Simulation summary

Si(100)-(2×1):Cl with one Cl on each dimer atom, etch step (*Si)GeCl3 + Cl(g) → *Si• + GeCl4(g) (Cl• breaking the last Ge-Si back bond, from the Ge side; once the site has reacted with 2 Cl2; Ge in place of the reacting Si atom), 1.18 nm² cell; r2SCAN+rVV10 (remark: not checked against measurements; includes the strain of a crowded layer; its electronic state is in doubt); desorption energy (E_des) of the gas-phase product: 0.33 eV
hydroxylated (101) face of α-cristobalite (SiO₂) bearing 4.9 Q³ silanols per nm², etch step (*O)3SiF + HF(g) + iPrOH(g) → (*O)2SiF2 + *OH + CH3(CH(CH3)(OH))(g) (HF breaking the Si-O back bond, with iPrOH as the proton's relay), 1.63 nm² cell; HSE06-D3(BJ)//r2SCAN+rVV10 (remark: not checked against measurements; a better way to the gas may need less); desorption energy of the gas-phase product: 0.73 eV
hydroxylated HfO₂ (monoclinic) (001), 7.6 bridging OH/nm^2, reaction O-H* + ZrCp(NMe2)3 → O-Zr(C5H5)(NMe2)2* + HNMe2 (first ligand exchange), 1.06 nm² cell; rev-vdW-DF2//r2SCAN+rVV10 (remark: not checked against measurements; includes a rearrangement after desorption); E_des of the gaseous product: -0.20 eV
otherwise bare Si(001)-2×1 with a single-atomic-layer Ge termination, reaction SnH2* → Sn* + H2(g) (elimination from an adsorbed fragment; the group's H leaves with one of its own H atoms) bridging neighbouring atoms of two dimers in one row (Ge and Ge), 2.36 nm² cell; r2SCAN+rVV10 (remark: not checked against measurements; the surface rearranged as it relaxed); E_des of the gaseous product: 0.08 eV